DFT results

According to revPBE, HfTaSi [Fmmm, No. 69] has a density of electronic states g(E) within roughly 0.4 eV on either side of the Fermi level of 0.530 states/eV per atom.
According to GGA-PBEsol, a (11-20)-oriented surface of InAuSb2 [P3m1, No. 156] (4.3 Å slab) has a work function Φ of 4.84 eV.